compound; case; method; maximum restoring force on SiH [eV/Å]; height gain of the SiH at peak restoring force [Å]; angle between the SiH velocity and the surface normal at the moment of escape [°]; parallel kinetic energy E_∥ of SiH on clearing the surface [eV]; rovibrational kinetic energy of SiH as it clears the surface [eV]; kinetic energy in the slab upon escape of the SiH species [eV]
Si(100)-(2×1), with one H on each dimer atom; recoil ejection of SiH from the surface, kick 25° from the outward normal at a random open azimuth to the group SiH as a whole, which has 3 Si-Si bonds to the surface and whose Si lies 1.39 Å below the highest atom, 1.18 nm² cell at 0 K, one trajectory after a recoil of 9.44 eV; r2SCAN molecular dynamics; 4.52; 1.10; 59; 0.52; 0.05; 0.82
(100) face of Si₀.₅Ge₀.₅ with a dimer reconstruction of 2×1 periodicity and one chemisorbed hydrogen per dimer atom; recoil ejection of SiH from the surface, 1.22 nm² cell, 0 K, one simulation of a 8.318 eV kick along the outward normal to the whole SiH unit, which is anchored by 3 Si-Ge bonds and whose Si sits 1.47 Å below the top atom; r2SCAN molecular dynamics; 4.49; 1.13; 53; 0.56; 0.08; 0.50